Relaxed structures from a DFT study of an In dangling bond (backed by two P and one O) near the interface of Al2O3 on In-terminated InP(001)

They can include metastable forms and reference structures, such as a clean host or a free molecule. Learned potentials proposed many of the starting structures, and made any amorphous part.

A reaction's end (Al58H2In56O98P48, charge +1, net moment 1 μB), relaxed in r2SCAN:
262
Lattice="11.8136 0 0 0 11.8136 0 0.3338 0.4991 31.6408" pbc="T T T"
In 0.5 0.143 0.059
In 8.973 3.057 0.133
O 7.886 10.868 0.108
In 2.746 3.313 0.208
In 11.506 6.289 0.154
In 6.053 0.048 0.421
In 8.911 9.233 0.885
In 2.922 9.085 0.985
P 4.51 4.757 1.531
P 7.404 1.784 1.691
P 10.279 4.645 1.684
P 7.303 7.489 1.748
P 1.54 1.718 1.811
P 1.35 7.404 1.834
P 10.638 10.782 1.839
P 4.54 10.636 2.025
In 5.887 3.282 3.125
In 8.96 0.308 3.179
In 11.811 3.196 3.171
In 3.06 6.07 3.202
In 8.839 6.095 3.23
In 0.037 9.11 3.29
In 2.966 0.329 3.371
In 5.967 8.987 3.351
P 4.538 1.778 4.723
P 10.362 1.769 4.735
P 1.544 4.614 4.667
P 7.377 4.641 4.721
P 10.355 7.58 4.692
P 7.5 10.568 4.661
P 4.417 7.577 4.77
P 1.544 10.553 4.774
In 6 0.223 6.146
In 0.071 6.12 6.136
In 11.837 0.242 6.179
In 3.002 3.18 6.2
In 8.877 3.202 6.21
In 5.942 6.12 6.217
In 8.923 9.086 6.181
In 2.994 9.089 6.256
P 10.402 4.671 7.645
P 1.527 1.695 7.662
P 7.434 1.691 7.678
P 4.469 4.644 7.689
P 1.504 7.589 7.677
P 7.433 7.62 7.659
P 4.509 10.583 7.656
P 10.385 10.559 7.667
In 3.01 0.221 9.139
In 11.861 3.178 9.131
In 2.99 6.117 9.147
In 8.938 6.152 9.124
In 5.957 9.09 9.141
In 8.918 0.22 9.153
In 5.956 3.167 9.155
In 11.839 9.068 9.151
P 4.473 1.698 10.629
P 10.404 1.698 10.617
P 1.507 4.659 10.624
P 7.469 4.662 10.584
P 4.488 7.581 10.598
P 1.513 10.554 10.6
P 7.432 10.556 10.617
P 10.389 7.593 10.658
In 2.96 9.026 12.04
In 5.985 0.241 12.101
In 11.863 0.204 12.115
In 2.979 3.176 12.09
In 8.945 3.204 12.084
In 6.013 6.135 12.074
In 8.885 9.074 12.112
In 11.864 6.103 12.155
P 4.462 10.498 13.448
P 7.469 1.748 13.542
P 4.539 4.626 13.509
P 1.494 1.735 13.58
P 10.397 4.625 13.644
P 1.512 7.62 13.617
P 7.446 7.584 13.616
P 10.321 10.579 13.566
In 3.017 11.986 14.897
In 3.105 6.125 14.954
In 5.96 9.152 15.003
In 8.943 0.332 15.102
In 5.978 3.175 15.058
In 11.665 8.998 15.066
In 11.709 3.022 15.187
In 8.954 6.122 15.151
P 1.804 4.409 16.346
P 1.367 10.664 16.334
P 4.75 1.33 16.368
P 4.561 7.577 16.515
P 7.292 10.749 16.456
P 7.475 4.554 16.616
P 10.485 7.463 16.694
P 10.491 1.468 16.76
In 2.874 9.092 17.551
In 8.856 9.124 17.566
In 3.146 2.65 17.65
In 6.39 6.418 17.925
In 8.927 2.913 18.131
In 1.54 5.707 18.381
O 1.416 7.76 18.372
In 6.098 0.294 18.462
O 7.301 8.111 18.604
In 0.959 11.743 18.618
O 1.556 1.925 18.846
O 4.4 3.337 19.146
O 7.763 1.398 19.157
O 2.643 10.394 19.2
H 9.536 4.019 19.31
O 8.547 10.268 19.386
O 4.339 0.728 19.74
O 3.282 5.973 19.674
O 5.579 10.239 19.794
O 0.715 4.585 19.941
O 5.993 5.878 19.943
Al 0.81 8.346 19.88
O 11.135 9.245 19.947
Al 7.088 9.298 19.911
Al 4.58 4.821 19.996
Al 1.1 2.867 20.266
Al 3.952 10.895 20.303
O 11.583 11.672 20.291
Al 10.007 10.708 20.356
Al 4.366 2.246 20.762
O 11.784 7.076 20.849
Al 7.92 1.44 20.961
O 11.372 2.467 21
O 2.237 8.365 20.985
O 6.218 2.212 21.136
O 2.573 2.923 21.247
Al 3.048 6.844 21.192
O 9.493 0.496 21.336
Al 0.399 5.505 21.416
O 7.096 8.263 21.395
Al 6.165 6.729 21.53
O 4.703 4.045 21.583
Al 10.785 8.429 21.63
O 8.485 3.083 21.715
O 9.451 9.685 21.726
Al 11.325 0.818 21.873
O 3.147 10.667 21.955
Al 10.212 3.269 22.121
Al 6.683 3.686 22.147
O 2.078 5.655 22.125
O 4.507 6.919 22.12
O 7.251 11.961 22.128
O 4.237 1.167 22.344
O 10.837 4.924 22.365
Al 2.097 9.295 22.544
O 1.206 0.919 22.575
Al 3.021 4.075 22.6
O 6.87 5.46 22.552
O 0.273 9.157 22.642
O 9.722 7.432 22.66
Al 8.326 8.635 22.741
Al 5.908 1.072 22.826
Al 8.889 11.513 23.02
Al 2.816 12.128 23.015
O 10.773 11.518 23.29
O 10.931 2.311 23.431
O 6.427 2.691 23.589
Al 10.151 6.042 23.643
O 2.796 8.101 23.71
O 1.544 3.75 23.754
O 4.09 4.747 23.882
O 8.429 10.024 23.932
Al 1.003 2.055 23.976
Al 3.739 6.562 24.006
Al 11.741 10.283 24.007
O 8.741 1.146 24.141
O 7.512 7.733 24.061
O 1.763 10.365 24.205
Al 7.127 6.042 24.267
O 8.847 5.214 24.445
O 6.078 0.441 24.589
O 2.745 1.249 24.551
O 11.64 6.379 24.565
Al 7.248 1.752 24.82
Al 1.102 5.122 24.87
O 5.248 6.864 24.853
Al 10.222 1.636 25.08
Al 2.347 8.973 25.201
Al 8.098 8.971 25.342
O 12.012 1.441 25.416
Al 4.98 4.511 25.386
O 6.708 4.768 25.423
O 2.537 5.982 25.372
O 10.942 9.58 25.404
O 6.299 9.581 25.616
O 9.385 7.609 25.762
Al 8.448 4.142 25.896
Al 11.301 7.785 25.868
O 10.145 3.33 25.957
Al 3.64 1.383 26.077
O 4.568 2.939 26.136
Al 5.356 8.173 26.062
Al 6.026 11.255 26.063
O 7.75 2.517 26.264
O 1.191 8.327 26.343
O 3.671 8.754 26.317
O 0.988 4.288 26.444
O 9.671 0.477 26.475
O 4.511 11.803 26.755
O 8.542 9.738 26.93
Al 10.215 10.536 26.89
Al 0.702 0.983 27.002
O 4.448 5.311 26.989
Al 2.573 5.087 27.144
Al 11.352 3.597 27.233
O 11.054 6.541 27.182
Al 9.286 6.653 27.242
O 6.54 7.451 27.229
O 12.014 11.179 27.228
O 2.343 1.439 27.318
O 8.611 5.053 27.437
O 6.885 12.1 27.405
Al 8.378 1.295 27.591
Al 2.553 8.097 27.713
Al 4.773 3.637 27.895
O 11.489 2.005 28.041
O 1.888 6.437 28.09
Al 5.525 6.321 28.241
Al 7.634 8.862 28.282
O 3.031 3.796 28.37
O 10.78 9.427 28.415
Al 12.05 6.141 28.545
O 4.13 7.556 28.484
Al 5.348 12.163 28.54
O 4.848 2.07 28.629
O 6.127 4.621 28.622
O 6.067 9.684 28.638
O 8.815 7.476 28.673
O 8.553 2.68 28.768
O 11.635 4.439 28.811
O 1.969 9.529 28.826
Al 0.376 10.372 28.763
Al 3.031 1.918 28.948
Al 7.856 4.256 28.903
O 9.185 12.119 29.021
O 3.653 11.946 29.347
Al 10.622 1.234 29.415
Al 5.133 8.547 29.555
Al 9.998 8.4 29.683
O 11.453 7.119 29.799
O 8.458 9.544 29.791
O 6.073 7.08 29.911
O 11.768 11.723 29.884
Al 2.986 10.496 29.96
Al 8.021 11.215 29.995
O 6.421 12.031 30.014
O 1.711 2.163 30.149
Al 0.539 3.505 30.167
O 8.098 4.842 30.604
O 10.888 2.492 30.723
O 4.127 9.354 30.698
H 4.271 3.007 30.856
O 1.26 4.753 31.185
O 10.37 8.439 31.436
O 2.076 10.824 31.421
In 6.775 6.218 31.629

A reaction's end (Al58H2In56O98P48, charge +1, net moment 1 μB), relaxed in r2SCAN:
262
Lattice="11.8136 0 0 0 11.8136 0 0.3338 0.4991 31.6408" pbc="T T T"
In 6.451 5.721 0.001
In 0.5 0.138 0.073
O 7.898 10.867 0.114
In 8.982 3.065 0.156
In 2.755 3.321 0.221
In 11.509 6.302 0.169
In 6.065 0.051 0.431
In 8.925 9.239 0.909
In 2.928 9.091 1
P 4.515 4.765 1.532
P 7.407 1.792 1.698
P 10.286 4.657 1.692
P 7.308 7.498 1.75
P 1.541 1.725 1.811
P 1.354 7.412 1.842
P 10.644 10.793 1.853
P 4.544 10.647 2.027
In 5.889 3.291 3.13
In 8.964 0.321 3.189
In 11.82 3.205 3.176
In 3.067 6.079 3.207
In 8.842 6.108 3.236
In 0.044 9.12 3.3
In 2.972 0.342 3.373
In 5.971 8.999 3.354
P 4.54 1.791 4.725
P 10.368 1.784 4.736
P 1.548 4.626 4.669
P 7.378 4.656 4.719
P 10.358 7.594 4.695
P 7.503 10.579 4.662
P 4.421 7.591 4.769
P 1.55 10.569 4.774
In 6.003 0.237 6.142
In 0.077 6.135 6.132
In 11.842 0.257 6.174
In 3.006 3.194 6.198
In 8.882 3.222 6.201
In 5.945 6.136 6.212
In 3 9.107 6.249
In 8.927 9.102 6.18
P 10.405 4.687 7.641
P 1.528 1.71 7.661
P 7.438 1.713 7.666
P 4.472 4.663 7.684
P 1.507 7.608 7.668
P 7.435 7.636 7.656
P 4.512 10.6 7.652
P 10.389 10.578 7.664
In 3.013 0.237 9.127
In 8.924 0.251 9.131
In 5.961 3.188 9.135
In 11.861 3.194 9.118
In 2.994 6.14 9.128
In 8.943 6.171 9.108
In 5.958 9.108 9.127
In 11.846 9.088 9.135
P 4.481 1.719 10.613
P 10.408 1.717 10.617
P 1.51 4.68 10.608
P 7.475 4.679 10.576
P 4.488 7.599 10.592
P 10.395 7.612 10.644
P 1.516 10.571 10.594
P 7.433 10.591 10.591
In 2.986 3.2 12.049
In 6.015 6.153 12.046
In 2.962 9.044 12.022
In 11.868 0.223 12.097
In 5.984 0.261 12.07
In 8.949 3.231 12.065
In 11.872 6.124 12.125
In 8.896 9.12 12.056
P 4.456 10.532 13.434
P 7.486 1.754 13.534
P 4.542 4.641 13.497
P 1.511 1.759 13.555
P 10.397 4.656 13.638
P 1.507 7.64 13.607
P 7.437 7.653 13.559
P 10.337 10.582 13.557
In 3.088 6.134 14.919
In 3.007 12.004 14.878
In 5.921 3.109 15.002
In 9.012 6.288 15.043
In 5.966 9.2 14.966
In 8.925 0.307 15.067
In 11.753 3.072 15.136
In 11.669 9.011 15.064
P 1.358 10.695 16.338
P 4.739 1.316 16.395
P 1.82 4.421 16.356
P 7.306 4.838 16.398
P 4.523 7.633 16.464
P 7.319 10.731 16.475
P 10.668 1.332 16.642
P 10.527 7.452 16.717
H 8.157 4.13 17.302
In 2.846 9.11 17.527
In 3.136 2.654 17.648
In 8.876 9.105 17.562
In 6.256 6.538 17.941
In 1.52 5.715 18.383
O 1.429 7.765 18.393
In 9.354 2.489 18.48
In 6.088 12.058 18.454
O 7.315 8.116 18.627
In 0.984 11.73 18.64
O 1.548 1.926 18.857
O 7.793 1.25 19.228
O 4.397 3.314 19.157
O 2.634 10.367 19.225
O 8.575 10.241 19.402
O 3.278 5.952 19.68
O 4.333 0.699 19.752
O 5.582 10.215 19.813
O 0.696 4.581 19.948
O 5.983 5.874 19.939
Al 0.834 8.35 19.903
Al 7.109 9.297 19.933
Al 4.577 4.8 20
O 11.167 9.254 19.986
Al 1.096 2.866 20.276
Al 3.954 10.868 20.319
O 11.556 11.703 20.284
Al 10.017 10.69 20.378
Al 4.364 2.22 20.766
O 11.795 7.072 20.86
Al 7.891 1.386 21.021
O 11.328 2.471 20.967
O 2.253 8.351 21.01
O 6.213 2.18 21.144
Al 3.055 6.826 21.199
O 2.568 2.921 21.256
O 9.486 0.478 21.378
Al 0.402 5.501 21.43
O 7.106 8.249 21.409
Al 6.168 6.719 21.536
O 4.714 4.025 21.588
O 8.486 3.075 21.68
Al 10.8 8.419 21.652
O 9.46 9.67 21.75
Al 11.31 0.82 21.903
O 3.15 10.651 21.971
Al 10.201 3.266 22.141
Al 6.655 3.67 22.145
O 2.082 5.641 22.134
O 4.511 6.904 22.128
O 7.236 11.924 22.174
O 4.226 1.156 22.357
O 10.837 4.914 22.376
O 6.87 5.441 22.549
O 1.205 0.918 22.572
Al 3.02 4.062 22.614
Al 2.107 9.278 22.567
O 9.732 7.417 22.672
O 0.286 9.14 22.67
Al 8.334 8.614 22.757
Al 5.891 1.046 22.857
Al 2.808 12.109 23.029
Al 8.894 11.485 23.052
O 10.78 11.5 23.315
O 10.934 2.28 23.415
O 6.435 2.669 23.589
Al 10.153 6.034 23.665
O 2.805 8.091 23.731
O 1.541 3.737 23.763
O 4.094 4.732 23.887
Al 1.018 2.039 23.993
Al 3.739 6.548 24.02
O 8.436 9.999 23.953
Al 11.75 10.266 24.033
O 8.742 1.136 24.149
O 7.514 7.709 24.069
O 1.775 10.361 24.221
Al 7.128 6.019 24.269
O 8.847 5.187 24.442
O 6.07 0.43 24.61
O 2.741 1.24 24.56
O 11.646 6.363 24.577
Al 7.247 1.737 24.834
Al 1.104 5.107 24.887
O 5.249 6.843 24.865
Al 10.222 1.617 25.095
Al 2.356 8.966 25.221
O 12.011 1.426 25.421
Al 4.978 4.508 25.401
O 6.709 4.748 25.426
O 2.542 5.963 25.382
Al 8.096 8.945 25.359
O 10.945 9.561 25.421
O 6.298 9.562 25.618
O 9.389 7.583 25.766
Al 8.45 4.126 25.905
Al 11.308 7.771 25.885
O 10.151 3.317 25.954
Al 3.64 1.372 26.092
O 4.567 2.929 26.141
Al 5.358 8.155 26.076
Al 6.022 11.233 26.081
O 7.755 2.503 26.273
O 3.677 8.741 26.335
O 1.197 8.314 26.353
O 9.669 0.458 26.479
O 0.99 4.271 26.456
O 4.505 11.785 26.762
O 8.542 9.717 26.939
Al 10.213 10.52 26.907
Al 0.7 0.972 27.015
O 4.45 5.301 27.002
Al 11.349 3.587 27.244
Al 2.575 5.072 27.162
O 11.059 6.528 27.196
O 6.545 7.433 27.236
O 12.016 11.167 27.236
O 2.34 1.431 27.326
Al 9.291 6.639 27.256
O 8.617 5.038 27.444
O 6.884 12.087 27.411
Al 8.378 1.279 27.603
Al 2.555 8.084 27.732
Al 4.777 3.625 27.906
O 11.478 1.991 28.043
O 1.887 6.424 28.102
Al 5.531 6.31 28.258
Al 7.629 8.847 28.293
O 3.036 3.782 28.379
O 10.779 9.419 28.424
O 4.131 7.539 28.499
O 4.849 2.054 28.63
O 6.133 4.608 28.63
Al 12.05 6.129 28.566
O 6.056 9.671 28.629
Al 5.348 12.146 28.553
O 8.816 7.465 28.682
O 8.556 2.667 28.771
O 11.635 4.426 28.82
O 1.968 9.517 28.836
Al 0.375 10.365 28.777
Al 7.862 4.244 28.916
Al 3.031 1.907 28.961
O 9.188 12.105 29.025
Al 10.619 1.229 29.429
O 3.652 11.934 29.354
Al 5.132 8.538 29.564
Al 9.995 8.396 29.696
O 11.446 7.111 29.81
O 8.449 9.534 29.794
O 6.085 7.078 29.914
O 11.766 11.717 29.892
Al 2.985 10.486 29.971
Al 8.026 11.207 30.008
O 6.425 12.017 30.022
O 1.703 2.151 30.148
Al 0.54 3.498 30.184
O 8.105 4.838 30.61
O 10.886 2.489 30.732
O 4.128 9.347 30.706
H 4.259 3.001 30.852
O 1.268 4.753 31.184
O 10.38 8.456 31.441
O 2.074 10.819 31.427

A reaction's end (Al58H2In56O98P48, charge +1, net moment 1 μB), relaxed in HSE06:
262
Lattice="11.8136 0 0 0 11.8136 0 0.3338 0.4991 31.6408" pbc="T T T"
In 6.414 5.715 0.003
In 0.503 0.134 0.067
In 8.967 3.071 0.15
O 7.87 10.835 0.108
In 2.733 3.326 0.232
In 11.491 6.306 0.167
In 6.065 0.031 0.438
In 8.91 9.225 0.894
In 2.917 9.089 0.969
P 4.509 4.745 1.558
P 7.41 1.774 1.7
P 10.281 4.651 1.694
P 1.533 1.711 1.815
P 1.352 7.415 1.84
P 7.305 7.479 1.76
P 10.631 10.773 1.851
P 4.535 10.626 2.028
In 5.893 3.268 3.137
In 8.961 0.303 3.193
In 11.81 3.193 3.176
In 3.055 6.074 3.209
In 8.838 6.091 3.243
In 0.036 9.109 3.303
In 2.967 0.324 3.372
In 5.964 8.982 3.353
P 4.532 1.772 4.728
P 10.363 1.768 4.74
P 1.538 4.617 4.67
P 7.376 4.636 4.729
P 10.353 7.58 4.7
P 7.492 10.565 4.667
P 4.417 7.577 4.775
P 1.542 10.556 4.78
In 5.994 0.22 6.147
In 0.067 6.12 6.138
In 11.837 0.243 6.181
In 2.998 3.181 6.195
In 8.877 3.2 6.211
In 5.939 6.117 6.215
In 8.919 9.085 6.18
In 2.992 9.089 6.253
P 10.397 4.672 7.647
P 1.524 1.7 7.662
P 7.429 1.691 7.677
P 4.465 4.644 7.687
P 1.501 7.591 7.676
P 7.429 7.619 7.658
P 4.503 10.582 7.657
P 10.381 10.561 7.665
In 3.005 0.222 9.131
In 8.915 0.222 9.144
In 5.952 3.169 9.146
In 11.859 3.183 9.124
In 2.987 6.117 9.139
In 8.932 6.152 9.117
In 5.953 9.09 9.132
In 11.837 9.072 9.142
P 4.465 1.702 10.621
P 10.399 1.704 10.608
P 1.504 4.662 10.622
P 7.461 4.665 10.58
P 4.482 7.586 10.593
P 10.383 7.598 10.649
P 1.508 10.557 10.595
P 7.425 10.561 10.609
In 2.957 9.031 12.028
In 5.975 0.244 12.084
In 11.862 0.217 12.096
In 2.975 3.177 12.08
In 8.94 3.207 12.069
In 6.001 6.136 12.06
In 11.86 6.113 12.139
In 8.879 9.078 12.094
P 4.453 10.508 13.441
P 7.455 1.756 13.525
P 4.53 4.63 13.503
P 10.307 10.599 13.54
P 1.494 1.736 13.577
P 10.394 4.631 13.627
P 1.509 7.624 13.608
P 7.43 7.597 13.6
In 3.097 6.123 14.948
In 3.016 11.991 14.897
In 5.978 3.187 15.044
In 11.677 9.041 15.023
In 5.937 9.15 14.99
In 8.929 0.343 15.076
In 8.932 6.114 15.114
In 11.7 3.026 15.166
P 1.802 4.405 16.349
P 1.37 10.67 16.343
P 4.756 1.34 16.36
P 7.255 10.775 16.432
P 4.549 7.576 16.509
P 7.47 4.569 16.606
P 10.433 7.532 16.616
P 10.477 1.472 16.725
In 2.852 9.075 17.549
In 8.814 9.148 17.552
In 3.151 2.651 17.657
In 6.377 6.423 17.923
In 8.92 2.902 18.104
In 1.566 5.685 18.398
O 1.404 7.734 18.378
In 6.1 0.301 18.471
O 7.285 8.117 18.594
In 0.988 11.734 18.632
O 1.573 1.914 18.855
O 7.76 1.396 19.156
O 4.389 3.339 19.157
O 2.677 10.395 19.183
H 9.528 4 19.288
O 8.562 10.251 19.378
O 4.356 0.729 19.743
O 3.283 5.966 19.689
O 5.602 10.254 19.801
O 0.728 4.57 19.95
O 5.988 5.874 19.936
Al 0.804 8.312 19.891
Al 7.096 9.292 19.915
Al 4.58 4.815 20.013
O 11.146 9.226 19.963
Al 1.115 2.853 20.277
Al 3.97 10.896 20.304
O 11.588 11.659 20.278
Al 10.018 10.688 20.359
Al 4.378 2.245 20.774
O 11.781 7.052 20.859
Al 7.931 1.435 20.961
O 11.386 2.453 21.008
O 2.236 8.355 20.983
O 6.23 2.213 21.138
Al 3.047 6.837 21.207
O 9.502 0.479 21.329
O 2.583 2.912 21.262
Al 0.403 5.485 21.425
O 7.099 8.248 21.391
Al 6.169 6.715 21.527
O 4.707 4.035 21.593
Al 10.788 8.414 21.637
O 8.501 3.072 21.713
O 9.449 9.662 21.718
Al 11.334 0.799 21.868
O 3.148 10.664 21.947
Al 10.225 3.251 22.127
O 2.08 5.644 22.132
O 4.514 6.907 22.117
O 7.268 11.965 22.133
Al 6.703 3.673 22.152
O 4.256 1.15 22.346
O 10.842 4.908 22.374
O 6.88 5.449 22.548
Al 2.099 9.292 22.54
O 1.213 0.91 22.576
Al 3.025 4.07 22.611
O 0.278 9.136 22.646
O 9.724 7.418 22.663
Al 8.33 8.62 22.74
Al 5.925 1.067 22.834
Al 8.901 11.504 23.018
Al 2.824 12.127 23.013
O 10.785 11.495 23.27
O 10.939 2.299 23.439
O 6.451 2.676 23.588
Al 10.155 6.033 23.65
O 2.803 8.091 23.696
O 1.549 3.742 23.761
O 4.092 4.747 23.887
O 8.436 10.01 23.922
Al 1.003 2.046 23.977
Al 3.744 6.557 24.01
Al 11.747 10.267 24.003
O 8.765 1.128 24.147
O 7.511 7.726 24.062
O 1.768 10.347 24.193
Al 7.138 6.032 24.265
O 8.848 5.21 24.451
O 6.1 0.433 24.595
O 2.75 1.241 24.55
O 11.641 6.369 24.572
Al 7.273 1.738 24.817
Al 1.107 5.118 24.872
O 5.247 6.858 24.862
Al 10.226 1.645 25.101
Al 2.35 8.955 25.187
Al 8.102 8.969 25.34
O 12.015 1.443 25.421
Al 4.979 4.531 25.397
O 6.71 4.766 25.421
O 2.54 5.98 25.37
O 10.95 9.58 25.407
O 6.304 9.583 25.626
O 9.389 7.607 25.762
Al 8.45 4.143 25.908
Al 11.302 7.784 25.871
O 10.152 3.339 25.967
Al 3.64 1.396 26.082
O 4.559 2.956 26.141
Al 5.359 8.172 26.068
Al 6.033 11.259 26.077
O 7.768 2.513 26.252
O 1.196 8.324 26.332
O 3.672 8.756 26.303
O 0.988 4.299 26.447
O 9.677 0.483 26.491
O 4.523 11.825 26.758
O 8.552 9.74 26.921
Al 10.223 10.539 26.892
Al 0.699 0.993 27.01
O 4.443 5.323 26.997
Al 2.569 5.096 27.148
Al 11.359 3.607 27.241
O 11.053 6.553 27.193
Al 9.286 6.66 27.245
O 6.54 7.454 27.236
O 12.012 11.191 27.235
O 2.341 1.444 27.319
O 8.607 5.063 27.443
O 6.889 12.109 27.419
Al 8.382 1.306 27.602
Al 2.554 8.109 27.705
Al 4.761 3.651 27.898
O 11.489 2.015 28.047
O 1.889 6.451 28.09
Al 5.522 6.33 28.248
Al 7.644 8.871 28.277
O 3.023 3.805 28.365
O 10.788 9.435 28.417
O 4.132 7.574 28.472
Al 5.35 12.192 28.549
O 4.839 2.089 28.639
O 6.119 4.633 28.622
Al 12.053 6.152 28.553
O 6.083 9.681 28.649
O 8.817 7.485 28.673
O 8.534 2.696 28.759
O 11.648 4.448 28.814
O 1.971 9.545 28.817
Al 0.377 10.386 28.768
Al 3.023 1.932 28.95
Al 7.844 4.266 28.911
O 9.18 12.145 29.043
O 3.658 11.957 29.342
Al 10.626 1.246 29.424
Al 5.135 8.551 29.551
Al 10 8.411 29.681
O 11.458 7.123 29.812
O 8.471 9.558 29.772
O 6.048 7.074 29.927
Al 2.992 10.506 29.948
O 11.765 11.732 29.893
Al 8.014 11.219 29.993
O 6.418 12.045 30.028
O 1.697 2.16 30.144
Al 0.537 3.508 30.177
O 8.073 4.835 30.623
O 10.872 2.513 30.722
O 4.122 9.358 30.688
H 4.236 3.051 30.84
O 1.257 4.746 31.201
O 10.361 8.444 31.433
O 2.083 10.831 31.408
